Computed values

Within DD-PBE0 on HSE06 geometries, a Hf–Ca defect pair (Hf_Ga–Ca_Ga) in monoclinic gallium sesquioxide (charge +1, spin 1/2, on the Ga site with 6 O at a mean 2.00 Å and the Ga site with 6 O at a mean 2.00 Å, about C1 symmetry, nucleus: O with 2 Ga at 1.91 to 2.07 Å and 1 Ca at 2.29 Å, with the most spin) is found to have an isotropic hyperfine interaction with the oxygen-17 nucleus of -56.6 MHz, a ¹⁷O dipolar hyperfine coupling T (A∥ = a_iso + 2T) of -127 MHz, a ¹⁷O nuclear quadrupole coupling e²Qq/h of -14.3 MHz and a spin-up minus spin-down electron count in the atom's Voronoi cell of 0.857 electrons.
An ordered monolayer of the sulfonic acid C4H10O3S (R-SO3H → RSO3* + ½ H2, R = butyl) on unfunctionalized TiN(100) (coverage 3.2 molecules nm⁻², 2 per surface cell) was studied in BEEF-vdW on rev-vdW-DF2 geometries (remark: not checked against measurements), where its reaction energy per molecule relative to the uncoated surface and gas-phase molecules (negative = favorable) equals -2.71 eV and its work function of the surface without the monolayer equals 3.15 eV.
Within LAK on r2SCAN geometries, an O atom (bonded to 3 Ga; to 1 In and 3 Ga without the defect; 2.81 Å from the defect) at an O vacancy (charge +2; the missing O was bonded to 3 Ga; nearest metals Ga at 2.1 Å, Ga at 2.5 Å, Ga at 2.8 Å, Ga at 3.1 Å and Ga at 3.2 Å) in amorphous In-Ga oxide (In:Ga = 1:5) (remark: such values missed their lab check; a learned potential made the glass) is found to have a ¹⁷O quadrupole coupling constant (C_Q) of 2.35 MHz.
Within r²SCAN, an In atom (bonded to 6 O at 2.08 to 2.29 Å) in amorphous In-Zn oxide (In:Zn = 2:1) (defect-free, quenched sample 3) (remark: such values missed their lab check, which had only other elements; a learned potential made the glass) is found to have a ¹¹⁵In NQCC (C_Q) of -152 MHz and a quadrupolar asymmetry of 0.76.
Within r²SCAN, an O atom (bonded to 2 In and 1 Ga; 3.94 Å from the defect) at interstitial H (charge +1; as a hydroxyl; nearest metals Ga at 2.5 Å, In at 2.7 Å, In at 2.7 Å, Ga at 2.8 Å and In at 3.1 Å) in amorphous In-Ga oxide (In:Ga = 1:1) (remark: not checked against measurements; a learned potential made the glass; without the cell's charged background, about 0.2 eV higher per unit of positive charge; with the core hole its sign may differ) is found to have an O 1s binding energy shift without final-state effects, relative to the O average in the defect-free film of -0.51 eV and a defect-induced initial-state shift in the O 1s binding energy of the same atom of 0.23 eV.
Within r2SCAN-D4/SMD//B3LYP-D4 with no outer waters, the aqueous conversion of [Zr(C6H10NO4)(OH)(H2O)2] (capped octahedral, singlet, ligand bound by 2 alcohol O, 1 amine N and 1 carboxyl O) to [Zr(C6H11NO4)(OH)2] (octahedral, singlet, ligand bound by 1 alcohol O, 1 alcohol OH, 1 amine N and 1 carboxyl O, protonated at coordinated alcohol O) (balanced by liquid water; ligand, in any protonation state: bicinate) (remark: not checked against measurements) is found to have a standard Gibbs free energy change at 25 °C of -6.6 kJ mol⁻¹.
Within transition-state theory with Eckart tunneling on PW6B95-D3(BJ)//ωB97X-D3(BJ), the gas-phase oxygen atom transfer (OAT) reaction of Ru(CH₂CHCHCH₂)(CO)₂ with N₂O forming RuO(CH₂CHCHCH₂)(CO)₂ and N₂ (remark: the same calculation in ωB97M-V missed its lab check on rates; a far lower saddle may exist) is found to have a log10(k_∞/cm³ molecule⁻¹ s⁻¹) at 100 °C of -31.0, a log10(k_∞/cm³ molecule⁻¹ s⁻¹) at 200 °C of -27.3, a log10(k_∞/cm³ molecule⁻¹ s⁻¹) at 300 °C of -24.8 and a log10(k_∞/cm³ molecule⁻¹ s⁻¹) at 400 °C of -23.1.
Within r2SCAN+rVV10//rev-vdW-DF2, the dissociation step Ti(CH₃)₂(a) → Ti(CH₃)(a) + CH₃(a) on the Si-terminated C49-TiSi₂(021) slab (bulk cell with a < c < b) (remark: the same calculation in rev-vdW-DF2 missed its lab check; a bond is so stretched that an adsorbate may be little more than its pieces) is found to have an activation energy (E_a) relative to the adsorbed reactant state of 0.01 eV.
Within HSE06 ΔSCF on r2SCAN+rVV10 geometries, a surface Zr atom (bonded to 6 O, and to Cl of the adsorbate; 1.3 Å below the adsorbate-free surface's top heavy atom; one of 2 alike) beside intact adsorbed MoOCl4 on clean (-111) face of ZrO₂ in the monoclinic phase (θ = 0.75 nm⁻²) (remark: its lab check passed, but had no case like this; partly dissociated, with a bond stretched by over 18%; less sure for a transition metal in a compound) is found to have a Zr 3d5/2 chemical shift referenced to the substrate's own Zr 3d5/2 line of 0.03 eV.
Within RPBE, Mo on the Al site at the coincidence interface between RuAl(110) and Ta-terminated TaN(0001) in the WC structure (1.51 nm² of interface per solute atom, surface cell ratio 6:10, relative rotation 24.7°, residual TaN strain 1.6% / -0.5%) (remark: the same calculation in r2SCAN missed its lab check; an idealized interface, with no sites tried inside the TaN; the conductor would break within itself first) is found to have a free-surface minus interface segregation energy per solute atom (Rice-Wang, negative = embrittling), with the solute on the RuAl fracture surface of -0.18 eV.
Within HISS, a H–Ta defect pair (Hᵢ–Ta_Hf) in monoclinic hafnium(IV) oxide (total magnetization (μB): 1 for q = -1, 2 for q = -2, metastable minimum for q = -1) (remark: the pair isn't bound at some charges; this method missed its lab check) is found to have a (-/2-) defect level above the top of the valence band of 5.97 eV and a (-/2-) defect level below the bottom of the conduction band of 0.60 eV.
threefold-coordinated Si atom bonded to two Si and one O, close to the SiO₂/Si(001) interface (1.2 Å into the Si from interface 1, total charge +1, reaction: Si-H + H in a bond of the channel → bare Si + H2) was studied in r2SCAN + transition-state theory with a kT/h prefactor (remark: one path at one site in one model; the reactants have a lower arrangement; the same calculation in HSE06 missed its lab check), where its log10 k_f (k_f in s⁻¹, ZPE-corrected) at 125 °C equals -0.1 and its log10 k_f (k_f in s⁻¹, ZPE-corrected) at 400 °C equals 5.5.